First-principles data

compound & case & method & remark & result \\
\hline
reaction RuCp2* → Ru(cyclo[CCHCHCHCH])(Cp)* + H* on Al-terminated RuAl(100) precovered with 2.5 (Cp) per nm² & 1.61 nm² surface supercell & harmonic transition-state theory on optB88-vdW//rev-vdW-DF2 & the same calculation in rev-vdW-DF2 missed its lab check on clean surfaces' barriers; the saddle has no imaginary mode on a rigid slab; the barrier may be too low, as DFT didn't follow the whole path; DFT didn't follow the whole path; may be too fast, as any rise to the separated fragments isn't counted & log₁₀ of the forward rate constant k_f (s⁻¹) at 200 °C -2.8; log₁₀ of the forward rate constant k_f (s⁻¹) at 300 °C -0.3; log₁₀ of the forward rate constant k_f (s⁻¹) at 400 °C 1.4; log10 of the reactive sticking coefficient at 300 °C, neglecting site blocking by the layer -9.8 \\
SiH2I2* → SiH2I* + I* on Si-terminated PtSi(011) (b < a < c) with 5.1 F nm⁻² preadsorbed & 1.58 nm² surface supercell & RPBE//rev-vdW-DF2 & the barrier may be too high, as the path starts above the reactants' lowest state; the surface itself rearranges; the layer rearranges into a higher form than its reference, and a lower one may exist & reverse barrier referenced to the products adsorbed separately 0.45 eV; E_TS − E(gas-phase reactant) 1.76 eV \\
amorphous In-Zn oxide (In:Zn = 2:1) & O atom (bonded to 3 In; 3.57 Å from the defect) at an O vacancy holding one H (charge +1; as H on metal; the missing O was bonded to 3 In and 1 Zn; nearest metals In at 2.0 Å, Zn at 2.2 Å, In at 2.2 Å, In at 2.7 Å and Zn at 3.3 Å) & LAK on r²SCAN geometries & such values missed their lab check; a learned potential made the glass & C_Q (e²qQ/h) of ¹⁷O 1.69 MHz \\
reaction Ti(N(CH3)2)3(Cp)* → Ti(CH3NCH2)(N(CH3)2)2(Cp)* + H* on Si-terminated C54-TiSi2(111) precovered with 8.8 Cl per nm² & 1.82 nm² surface supercell & optB88-vdW//rev-vdW-DF2 & the same calculation in rev-vdW-DF2 missed its lab check on clean surfaces' barriers; the surface itself rearranges; counts from the reactant's rearranged layer; may include a further rebuilding of the surface; any barrier to entering the layer is left out; only an estimate, as no saddle converged & E_TS − E(gas-phase reactant) -0.67 eV \\
monoclinic ZrO2 & F_O-Si_Zr pair, charge 0, spin 1/2, on the O site with 4 Zr at a mean 2.21 Å, about C1 symmetry, nucleus: O with 3 Zr at 2.08 to 2.18 Å, 2.67 Å from the atom with the most spin & HSE06 & this charge is never the stable one & principal component of A(¹⁷O) with the smallest absolute value -22.7 MHz; ¹⁷O principal hyperfine coupling constant (middle by magnitude) -22.8 MHz; principal component of A(¹⁷O) with the largest absolute value -34.0 MHz; core spin-polarisation contribution to A_iso(¹⁷O) 2.40 MHz \\
OH-terminated amorphous Al2O3 (7.2 OH nm⁻²) & S atom (bonded to H and C, and to Al of the surface) of intact adsorbed HexSH, at a coverage of 0.45/nm² & PBEsol ΔSCF on r²SCAN+rVV10 geometries & its lab check passed, but had no case like this; one small patch, and a learned potential made the glass; the surface is metastable, as it has a lower form & S 2p3/2 BE (vs. E_vac of the adsorbate-free surface, one-point calibration to experiment) 169.20 eV \\
AlH(hfac) on Cu(111) & hfac: hexafluoroacetylacetonate & rev-vdW-DF2 & - & d_C–F of the adsorbed species 1.35 Å \\
4H-SiC (space group P6₃mc) with 1.56% of the Si atoms replaced by S (7.6×10²⁰ cm⁻³) & neutral dopants in a periodic supercell, hexagonal site with 4 C neighbours, lattice fixed at the undoped host's r2SCAN values, site symmetry m, without spin-orbit coupling & LAK on r²SCAN geometries & not checked against measurements; another form is close in energy, and other methods may prefer it & energy shift upon doping of the lowest component of the split valence band maximum -0.333 eV; spectral weight carried by the lowest component of the split valence band maximum 10 %; valence band edge shift due to doping (second split component from the bottom) -0.017 eV; weight of the second-lowest split VBM level in the spectral function 48 %; shift on doping of the third-lowest level of the split valence band edge 0.137 eV; spectral weight of the third-lowest level into which the valence band edge splits 34 % \\